Relaxed structures from a DFT study of the P vacancy at the In core of the perfect 60° dislocation in InP (F-43m)

They can include metastable forms and reference structures, such as a clean host or a free molecule. Learned potentials proposed many of the starting structures, and made any amorphous part.

The defect in the dipole's cell (In288P287, charge -1), relaxed in r2SCAN:
575
Lattice="19.6787 -20.5315 -0.9592 23.5939 20.5315 0.4259 0 0 16.707" pbc="T T T"
P 23.935 -3.838 -0.078
In 19.054 -2.967 -0.075
In 26.347 -2.97 -0.08
P 16.712 -3.872 0.038
P 31.582 -3.542 0.029
P 21.713 -7.249 0.119
P 29.092 -7.176 0.114
In 24.119 -6.396 0.078
P 21.523 -17.528 0.225
In 23.981 -16.654 0.21
P 24.141 -14.086 0.227
In 26.588 -13.249 0.225
P 26.645 -10.663 0.183
In 21.779 -9.808 0.199
In 29.08 -9.787 0.199
In 16.909 -6.409 0.21
In 31.517 -6.187 0.155
P 11.418 -0.628 0.236
In 16.814 -16.664 0.297
In 19.346 -13.231 0.274
P 19.379 -10.677 0.268
In 34.22 -2.842 0.33
P 16.952 -14.115 0.36
In 14.625 -9.833 0.415
P 14.553 -7.306 0.419
In 12.06 -3.082 0.456
P 12.248 -10.69 0.56
P 42.142 -0.467 0.595
In 37.471 0.467 0.636
In 9.825 -6.618 0.653
P 7.412 -7.339 0.78
P 9.801 -4.129 0.806
P 35.081 -0.422 0.754
P 38.018 2.97 0.834
In 5.354 -2.942 0.941
In 35.855 7.328 0.933
P 6.033 -0.452 1.148
In 1.322 0.472 1.111
In 33.432 4.141 1.055
P 33.435 6.637 1.07
In 31.021 10.673 1.129
In 8.569 0.385 1.166
P 9.213 2.9 1.194
P 31.061 3.318 1.215
P 11.776 6.264 1.245
In 28.665 7.36 1.211
P 14.205 9.846 1.231
P 28.618 9.886 1.231
P 16.69 13.328 1.243
In 11.798 3.615 1.272
P 26.317 6.42 1.317
In 14.19 7.227 1.304
P 21.487 9.818 1.336
In 16.631 10.728 1.281
In 23.888 10.69 1.314
P 23.948 13.251 1.347
In 19.148 14.122 1.339
In 26.344 14.149 1.31
In 31.523 0.839 1.421
P 16.862 2.962 1.433
In 26.467 3.87 1.366
P 19.119 6.396 1.37
In 21.527 7.254 1.368
P 19.361 16.69 1.385
P 26.538 16.701 1.401
In 21.831 17.548 1.424
P 14.922 -0.55 1.463
P 24.116 2.963 1.468
In 19.272 3.829 1.463
In 17.266 0.409 1.619
P 22.175 -0.455 1.699
P 29.36 -0.386 1.653
In 24.55 0.426 1.675
P 20.283 -3.843 2.033
P 27.69 -3.785 2.039
In 22.667 -2.982 1.985
In 15.5 -2.999 2.108
In 30.133 -2.846 2.052
P 25.378 -7.234 2.177
In 20.488 -6.394 2.201
In 27.801 -6.359 2.185
In 20.358 -16.654 2.319
In 22.942 -13.226 2.316
P 22.993 -10.66 2.288
P 30.275 -10.718 2.301
In 25.415 -9.807 2.264
P 18.11 -7.272 2.298
P 32.723 -7.152 2.267
P 17.943 -17.565 2.37
P 20.525 -14.095 2.355
In 18.187 -9.819 2.362
In 35.195 -6.377 2.412
P 35.381 -3.808 2.437
In 15.795 -13.236 2.46
P 15.806 -10.696 2.488
In 13.36 -6.473 2.521
P 13.22 -3.952 2.525
In 37.886 -2.981 2.542
In 11.047 -9.903 2.667
P 11.015 -7.395 2.728
P 38.589 -0.485 2.695
In 41.021 0.438 2.692
In 6.289 -6.459 2.894
In 8.771 -3.179 2.924
In 33.886 0.61 2.878
In 36.905 3.906 2.926
P 6.371 -3.92 3.011
P 37.007 6.439 2.994
P 34.534 3.107 3.069
P 2.435 -0.426 3.201
In 4.91 0.461 3.231
In 32.241 7.393 3.181
P 32.216 9.905 3.22
P 9.519 -0.735 3.285
P 5.478 2.992 3.258
In 7.989 3.799 3.278
In 29.892 4.094 3.291
P 8.104 6.385 3.278
P 29.845 6.604 3.314
In 10.569 7.194 3.321
In 27.451 10.722 3.338
In 13.001 10.759 3.307
In 13.556 0.26 3.427
P 13.139 2.845 3.382
P 15.452 6.379 3.408
In 17.872 7.255 3.438
In 25.126 7.275 3.411
P 17.849 9.837 3.377
P 25.071 9.828 3.399
In 20.274 10.681 3.416
P 20.346 13.251 3.425
P 27.479 13.262 3.388
In 22.768 14.118 3.437
P 27.636 3.019 3.479
In 15.557 3.79 3.488
In 22.911 3.841 3.546
P 22.741 6.398 3.461
P 22.988 16.678 3.508
In 25.414 17.591 3.495
P 20.525 2.972 3.57
P 18.548 -0.452 3.749
In 28.121 0.508 3.693
P 25.785 -0.454 3.799
In 20.926 0.427 3.754
P 23.939 -3.838 4.096
In 19.052 -2.97 4.1
In 26.354 -2.972 4.089
P 16.71 -3.877 4.214
P 31.577 -3.56 4.216
P 21.713 -7.251 4.295
P 29.089 -7.183 4.29
In 24.12 -6.397 4.253
In 31.517 -6.209 4.333
P 21.512 -17.531 4.403
In 23.972 -16.656 4.388
P 24.136 -14.089 4.404
In 26.583 -13.253 4.402
In 19.342 -13.237 4.45
P 19.379 -10.681 4.444
P 26.641 -10.667 4.36
In 21.778 -9.81 4.376
In 29.077 -9.793 4.376
In 16.906 -6.415 4.386
P 11.417 -0.628 4.414
In 16.798 -16.679 4.464
P 16.949 -14.125 4.533
In 34.205 -2.89 4.529
In 14.62 -9.847 4.588
P 14.551 -7.317 4.594
In 12.058 -3.082 4.636
P 12.245 -10.714 4.735
In 9.823 -6.619 4.835
P 42.13 -0.463 4.779
In 37.466 0.426 4.782
P 35.025 -0.435 4.881
P 7.412 -7.346 4.972
P 9.8 -4.129 4.986
P 38.004 2.948 4.98
In 5.348 -2.94 5.114
In 35.854 7.3 5.097
In 33.462 4.052 5.176
P 33.445 6.562 5.233
P 6.032 -0.453 5.324
In 8.567 0.383 5.343
In 1.307 0.469 5.295
P 31.085 3.242 5.338
In 31.023 10.664 5.34
P 9.212 2.897 5.37
In 11.796 3.61 5.449
P 11.773 6.256 5.421
In 28.661 7.361 5.425
P 14.204 9.829 5.409
P 28.615 9.886 5.428
P 19.112 6.398 5.538
P 26.314 6.421 5.506
In 14.188 7.215 5.481
In 21.519 7.256 5.541
P 21.478 9.821 5.506
In 16.642 10.675 5.475
In 23.88 10.692 5.488
P 16.719 13.255 5.463
P 23.941 13.253 5.519
In 19.161 14.1 5.526
In 26.337 14.152 5.484
P 14.921 -0.556 5.639
P 16.858 2.958 5.608
In 19.267 3.83 5.635
In 26.462 3.873 5.57
P 19.387 16.664 5.588
P 26.531 16.703 5.573
In 21.843 17.55 5.61
P 24.114 2.962 5.653
P 29.318 -0.427 5.833
In 17.264 0.405 5.794
P 22.171 -0.457 5.878
In 24.544 0.426 5.856
In 31.445 0.836 5.991
P 20.28 -3.847 6.207
P 27.679 -3.8 6.215
In 22.663 -2.984 6.157
In 30.128 -2.891 6.248
In 15.497 -3.006 6.285
In 25.41 -9.814 6.441
P 25.371 -7.242 6.354
P 32.723 -7.165 6.446
In 20.485 -6.398 6.376
In 27.795 -6.373 6.362
P 17.921 -17.571 6.549
In 20.342 -16.659 6.494
P 20.517 -14.101 6.534
In 22.935 -13.231 6.493
P 22.987 -10.666 6.466
P 30.274 -10.724 6.477
In 18.183 -9.823 6.536
P 18.106 -7.276 6.474
In 15.791 -13.242 6.63
In 35.196 -6.4 6.593
P 35.387 -3.831 6.62
P 15.802 -10.702 6.663
In 13.355 -6.486 6.696
P 13.219 -3.964 6.7
In 37.886 -2.99 6.721
In 11.042 -9.925 6.84
P 11.011 -7.415 6.904
P 38.53 -0.481 6.894
In 40.979 0.435 6.865
In 33.998 0.626 6.99
In 6.281 -6.448 7.07
In 8.767 -3.179 7.102
In 36.931 3.898 7.079
P 6.366 -3.911 7.186
P 34.555 3.105 7.243
P 37.005 6.43 7.168
P 2.439 -0.427 7.376
In 4.911 0.461 7.408
P 5.476 2.991 7.432
In 32.283 7.293 7.376
P 32.228 9.823 7.404
P 9.518 -0.736 7.463
In 7.988 3.797 7.454
In 29.958 4.017 7.472
P 8.102 6.382 7.454
P 29.872 6.535 7.494
In 10.568 7.189 7.497
In 13.001 10.748 7.484
In 27.435 10.734 7.518
In 13.555 0.256 7.603
P 13.137 2.84 7.559
P 15.45 6.37 7.586
P 22.729 6.397 7.636
In 17.875 7.233 7.622
In 25.111 7.276 7.592
P 17.858 9.808 7.571
P 25.06 9.83 7.575
In 20.276 10.671 7.598
P 20.354 13.239 7.615
P 27.471 13.271 7.564
In 22.772 14.114 7.617
P 20.516 2.971 7.746
P 27.667 3.005 7.661
In 15.555 3.783 7.666
In 22.901 3.84 7.726
P 22.997 16.673 7.692
In 25.419 17.59 7.675
P 18.543 -0.457 7.925
In 20.919 0.425 7.931
In 28.11 0.488 7.907
P 25.775 -0.466 7.98
P 23.925 -3.846 8.27
In 19.049 -2.974 8.276
In 26.338 -2.987 8.264
In 24.112 -6.405 8.429
P 16.708 -3.884 8.391
P 31.573 -3.575 8.397
P 26.639 -10.671 8.536
P 21.706 -7.256 8.471
P 29.085 -7.191 8.466
In 31.513 -6.217 8.508
P 21.511 -17.531 8.573
In 16.779 -16.683 8.643
In 23.972 -16.657 8.562
P 24.135 -14.09 8.579
In 26.583 -13.256 8.578
In 19.333 -13.242 8.627
P 19.371 -10.686 8.621
In 21.772 -9.816 8.553
In 29.075 -9.8 8.552
In 16.9 -6.423 8.562
P 11.418 -0.634 8.59
P 16.937 -14.131 8.709
In 34.224 -2.89 8.698
In 14.61 -9.862 8.763
P 14.545 -7.33 8.77
In 12.057 -3.088 8.81
P 12.235 -10.739 8.91
P 42.128 -0.469 8.935
In 9.821 -6.624 9.008
In 37.338 0.437 8.951
P 7.409 -7.349 9.136
P 34.873 -0.408 9.115
P 9.798 -4.134 9.16
P 37.977 2.937 9.165
In 5.35 -2.936 9.294
In 35.837 7.273 9.273
P 33.467 6.415 9.441
P 6.035 -0.45 9.501
In 8.569 0.384 9.52
In 1.312 0.47 9.466
P 9.212 2.898 9.547
P 31.125 3.12 9.546
In 33.522 3.865 9.455
In 31.019 10.661 9.49
In 11.796 3.608 9.625
P 11.772 6.254 9.598
In 28.657 7.348 9.576
P 14.204 9.824 9.588
P 28.614 9.875 9.588
P 16.722 13.246 9.645
In 26.47 3.862 9.745
P 19.111 6.391 9.726
P 26.31 6.412 9.674
In 14.187 7.211 9.659
In 21.517 7.251 9.722
P 21.478 9.815 9.689
In 16.643 10.667 9.655
In 23.877 10.691 9.669
P 23.943 13.251 9.7
In 19.16 14.1 9.706
In 26.336 14.155 9.664
P 14.92 -0.558 9.816
P 16.856 2.956 9.787
P 24.116 2.96 9.824
In 19.265 3.825 9.818
P 19.384 16.668 9.774
P 26.535 16.705 9.753
In 21.843 17.539 9.789
P 29.342 -0.433 10.021
In 17.262 0.403 9.972
In 24.538 0.423 10.037
P 22.166 -0.46 10.054
In 22.661 -2.988 10.336
P 20.277 -3.85 10.385
P 27.652 -3.814 10.385
In 30.089 -2.908 10.412
In 31.508 0.762 10.414
P 25.363 -7.248 10.529
In 27.785 -6.384 10.535
In 15.497 -3.007 10.461
P 22.986 -10.667 10.642
In 25.408 -9.819 10.617
P 32.718 -7.166 10.623
In 20.48 -6.402 10.553
P 17.927 -17.558 10.722
In 20.354 -16.655 10.666
P 20.519 -14.097 10.709
In 22.939 -13.231 10.668
P 30.272 -10.724 10.655
In 18.172 -9.831 10.711
P 18.101 -7.282 10.65
In 15.769 -13.263 10.804
P 15.79 -10.718 10.84
In 35.191 -6.398 10.766
P 35.369 -3.838 10.803
In 13.356 -6.487 10.871
P 13.218 -3.965 10.876
In 37.858 -3.029 10.911
In 11.043 -9.925 11.013
P 38.511 -0.487 11.02
In 41.015 0.442 11.017
P 11.011 -7.415 11.077
In 6.283 -6.451 11.24
In 8.77 -3.179 11.277
In 36.853 3.854 11.252
P 36.976 6.393 11.347
P 6.369 -3.914 11.361
P 2.44 -0.426 11.549
P 34.565 2.79 11.546
In 32.268 7.325 11.5
P 9.52 -0.735 11.639
In 34.007 0.146 11.625
In 4.913 0.463 11.584
P 5.477 2.993 11.608
In 7.989 3.797 11.63
In 29.958 4.029 11.631
P 8.102 6.382 11.631
P 29.866 6.543 11.64
P 32.222 9.846 11.556
P 13.137 2.841 11.737
In 10.568 7.19 11.674
P 25.064 9.827 11.75
In 12.999 10.75 11.659
In 27.441 10.726 11.684
P 27.475 13.266 11.738
In 13.556 0.258 11.781
P 27.673 2.985 11.823
In 15.555 3.785 11.844
P 15.449 6.373 11.766
P 22.733 6.395 11.813
In 17.873 7.239 11.806
In 25.116 7.273 11.764
P 17.855 9.817 11.759
In 20.276 10.669 11.778
P 20.357 13.236 11.791
In 22.774 14.112 11.796
P 20.52 2.969 11.924
In 22.906 3.837 11.901
P 23.002 16.672 11.869
In 25.423 17.591 11.853
P 18.543 -0.456 12.103
In 20.919 0.425 12.109
In 28.11 0.454 12.099
P 25.767 -0.471 12.158
In 26.342 -2.987 12.449
P 23.928 -3.844 12.45
P 31.516 -3.579 12.545
In 19.05 -2.973 12.454
P 21.709 -7.248 12.649
P 29.075 -7.193 12.641
In 24.116 -6.401 12.608
P 16.709 -3.881 12.568
P 21.514 -17.529 12.749
In 23.975 -16.657 12.739
P 26.638 -10.671 12.713
In 21.781 -9.804 12.729
In 29.073 -9.799 12.729
In 16.902 -6.419 12.739
In 31.497 -6.21 12.677
In 34.072 -2.608 12.686
In 16.874 -16.598 12.829
P 24.136 -14.09 12.756
In 26.583 -13.255 12.755
In 19.361 -13.211 12.804
P 19.381 -10.663 12.798
P 11.418 -0.633 12.766
P 16.962 -14.066 12.891
In 14.615 -9.855 12.941
P 14.548 -7.324 12.946
In 12.059 -3.086 12.986
P 12.24 -10.727 13.086
P 42.126 -0.46 13.108
In 37.932 0.679 13.143
In 9.823 -6.622 13.183
P 7.411 -7.344 13.308
P 9.8 -4.132 13.336
P 38.039 3.149 13.369
In 5.353 -2.937 13.469
In 33.456 3.988 13.539
In 35.841 7.285 13.451
In 1.313 0.471 13.638
P 33.446 6.509 13.572
P 6.036 -0.45 13.677
In 8.57 0.386 13.696
P 9.213 2.9 13.723
P 31.085 3.181 13.708
In 28.664 7.349 13.738
In 31.019 10.667 13.656
In 31.703 0.689 13.85
In 11.797 3.613 13.803
P 11.774 6.26 13.776
P 26.315 6.412 13.844
In 14.188 7.22 13.838
P 14.204 9.836 13.767
P 28.616 9.876 13.757
In 16.638 10.689 13.841
In 23.884 10.69 13.844
P 16.717 13.276 13.827
In 26.341 14.152 13.838
In 26.48 3.86 13.901
P 19.115 6.394 13.903
In 21.522 7.252 13.899
P 21.483 9.816 13.866
P 23.947 13.25 13.877
In 19.166 14.096 13.881
P 19.395 16.662 13.944
P 26.537 16.703 13.93
P 14.921 -0.553 13.993
P 16.859 2.959 13.964
P 24.123 2.962 13.997
In 19.268 3.827 13.994
In 21.851 17.545 13.964
In 17.265 0.407 14.15
P 22.166 -0.458 14.231
P 29.424 -0.383 14.189
In 24.538 0.425 14.217
In 22.665 -2.984 14.516
P 20.281 -3.845 14.563
P 27.669 -3.796 14.574
In 15.499 -3.003 14.638
In 30.104 -2.86 14.581
P 25.372 -7.239 14.708
In 20.486 -6.395 14.732
In 27.795 -6.368 14.716
In 20.37 -16.65 14.85
In 22.945 -13.226 14.847
P 22.991 -10.661 14.819
P 30.281 -10.71 14.831
In 25.413 -9.811 14.795
P 18.107 -7.271 14.829
P 32.722 -7.126 14.792
P 35.301 -3.623 14.836
P 17.948 -17.554 14.903
P 20.526 -14.092 14.886
In 18.183 -9.818 14.893
In 35.168 -6.251 14.887
In 15.785 -13.233 15
P 15.801 -10.693 15.021
In 13.359 -6.48 15.048
In 37.843 -2.98 15.037
P 13.22 -3.959 15.053
In 11.045 -9.915 15.189
P 38.56 -0.479 15.239
In 41.049 0.448 15.222
P 11.014 -7.405 15.253
In 6.286 -6.45 15.415
P 6.37 -3.913 15.538
In 8.771 -3.178 15.453
In 36.875 3.913 15.523
P 36.993 6.445 15.536
P 2.439 -0.426 15.723
P 34.49 3.142 15.668
In 32.253 7.348 15.669
P 32.221 9.869 15.727
P 9.52 -0.733 15.815
In 4.914 0.461 15.76
P 5.479 2.993 15.785
In 7.992 3.801 15.808
In 29.946 4.04 15.8
P 8.107 6.387 15.808
P 29.858 6.56 15.816
In 13.007 10.778 15.835
P 13.139 2.845 15.914
P 15.452 6.377 15.942
In 10.572 7.2 15.851
In 25.124 7.273 15.936
P 17.86 9.823 15.931
P 25.069 9.827 15.926
In 27.446 10.726 15.858
P 27.478 13.266 15.914
In 13.557 0.261 15.958
In 33.488 0.796 15.954
P 27.663 3.003 15.999
In 15.557 3.789 16.021
P 22.739 6.397 15.989
In 17.875 7.244 15.981
In 20.282 10.674 15.955
P 20.357 13.241 15.971
In 22.776 14.113 15.972
P 23.001 16.674 16.046
In 25.425 17.59 16.031
P 20.524 2.972 16.1
In 22.91 3.84 16.072
In 28.143 0.485 16.226
P 18.546 -0.45 16.28
P 25.791 -0.453 16.323
In 20.923 0.428 16.287
